DFT results

zircon (ZrSiO4), Cr dopant on a Si site (Cr_Si); HSE06; distance between Cr and its nearest neighbor O in the -1 charge state: 1.81 angstrom; distance of the Cr atom from the lattice site, charge -1: 0.00 angstrom; distance between Cr and its nearest neighbor O in the -2 charge state: 1.90 angstrom; distance of the Cr atom from the lattice site, charge -2: 0.00 angstrom
ferroelectric orthorhombic ZrO2, Cr interstitial (Cr_i); HSE06 (remark: this charge state isn't settled); distance between Cr and its nearest neighbor O in the -1 charge state: 1.95 angstrom